DFT results

gas-phase dissociation Me2S → SMe + CH3, parent molecule: dimethyl sulfide
functional: PBE0-D3(BJ)//ωB97X-D3(BJ)
remark: not checked against measurements
bond dissociation energy at 0 K: 3.04 eV

amorphous InGaZnO4 generated with a cooling rate of 3 K/ps, H atom (neighbours In at 1.70 Å (which has 3 O); nearest O at 2.77 and 2.80 Å) at interstitial H (charge -1; as H on metal; nearest metals In at 1.7 Å, Zn at 2.5 Å, Ga at 2.7 Å, Ga at 2.7 Å and Ga at 3.6 Å)
functional: LAK on r2SCAN geometries
remark: such values missed their lab check, which had only other elements; a learned potential made the glass; usually not the lowest form at this charge; includes a lasting rearrangement of the glass
quadrupole coupling C_Q of ²H: 0.073 MHz
field-gradient asymmetry η: 0.02

alpha-Al2O3 in R-3c, Os on Al's site, net spin 2 μB at charge +1 and 1 μB at charge 0
functional: r2SCAN + one-dimensional multiphonon theory with HSE06 coupling
remark: from an extrapolated curve; other routes probably dominate; such values missed their lab check badly, and real capture can be far faster
direct multiphonon capture cross-section at 300 K (hole capture at charge 0): 1.8e-21 cm²

aqueous conversion of [Sn(OH)4(H2O)2] and C2H2O4 into [Sn(C2O4)(OH)2(H2O)2] with elimination of 2 H2O, ligand, in any protonation state: oxalate
functional: PBE0-D3(BJ)/SMD//B3LYP-D4 with no outer waters
remark: not checked against measurements, and ωB97M-V/SMD's mean absolute error on binding constants is 8.1 log units
log10 of the equilibrium constant at 25 °C: 11.0

2H-aluminium nitride, N vacancy neighboring N-site O, minimum-energy configuration at every charge state
functional: DD-r2SCAN
remark: not checked against measurements
lowest principal value of the elastic dipole (positive if it expands the crystal) (charge 0): -6.8 eV
middle principal value of the elastic dipole (positive if it expands the crystal) (charge 0): -3.9 eV
highest principal value of the elastic dipole (positive if it expands the crystal) (charge 0): 9.3 eV

entrance-channel complex of the gas-phase InCl3 + Al(CH3)3 → In(CH3)Cl2 + Al(CH3)2Cl exchange reaction, singlet state
functional: ωB97X-D3(BJ)
entropy at 298 K and 1 bar relative to the separated reactants: -132.7 J/(mol K)
total Hirshfeld charge on the first reactant's atoms: -0.24 e

AlMe2Cl adsorbed on bare β-Si3N4(0001), coverage 0.67 per nm², intact
functional: RPBE-D3//r2SCAN+rVV10
remark: not checked against measurements; the surface is metastable, as it has a lower form; at best metastable, as a reacted form is lower in r2SCAN+rVV10
adsorption energy (against half a free [AlMe2Cl]2 molecule): -2.97 eV

gallium zinc oxide (amorphous, 1 Ga per 1 Zn), metal with the most spin at an O vacancy (charge +1)
functional: r2SCAN
remark: not checked against measurements; a learned potential made the glass; this method's Ga and In couplings were 30 to 70% too small in two measured radicals; the isotropic part lacks core polarization; such forms are almost never the stable ones; some sites may ionize in a larger cell; some sites aren't minima in HSE06
isotropic ⁶⁹Ga hyperfine coupling (mean over 27 sites where that is Ga): 2051 MHz
isotropic ⁶⁹Ga hyperfine coupling (lowest of 27 sites where that is Ga): 804 MHz
isotropic ⁶⁹Ga hyperfine coupling (highest of 27 sites where that is Ga): 4176 MHz
scatter (1σ) of the isotropic ⁶⁹Ga hyperfine coupling (over 27 sites where that is Ga): 895 MHz

gaseous BBr3(AsH3)
functional: PBE0-D3(BJ)
B-Br distance (centre to ligand): 1.982 Å
B-As distance (centre to ligand): 2.092 Å
intrinsic atomic orbital charge on the central B: -0.21 e
Bader charge on the central B: 1.38 e

[Pd(OH)2(H2O)4]2+ in water, singlet state, octahedral geometry
functional: ωB97M-V/SMD//B3LYP-D4 with no outer waters
lowest Wiberg bond order from Pd to hydroxide: 0.66
highest Wiberg bond order from Pd to hydroxide: 0.67
lowest Wiberg bond order from Pd to water: 0.23
highest Wiberg bond order from Pd to water: 0.36

amorphous In-Zn oxide (In:Zn = 1:3), Zn atom (with a share of the trapped electrons; neighbours O at 1.98, 2.06 and 2.07 Å; nearest metal Zn at 2.61 Å; 1.7 Å from the defect) at an O vacancy (charge 0; the missing O was bonded to 1 In and 3 Zn; nearest metals Zn at 1.7 Å, Zn at 1.8 Å, In at 2.0 Å, Zn at 2.4 Å and In at 3.3 Å)
functional: r2SCAN
remark: a learned potential made the glass
gain of s electrons in the atom's sphere (relative to the same atom without the defect): 0.05

(101)-oriented alpha-cristobalite SiO2 with 4.9 Q3 Si-OH surface sites per nm², band of the antisymmetric N-C stretch of CH3 bonded to N (mixed with the rock of CH3 bonded to C; rock of CH3 bonded to N; one mode per cell) at the reacting site after the step O-H* + Mo(NtBu)2(NMe2)2 → O-Mo(NtBu)2(NMe2)* + HNMe2, A_cell = 1.6 nm²
functional: PBEsol
remark: the product may have lower forms
mean length of the stretching bonds: 1.449 Å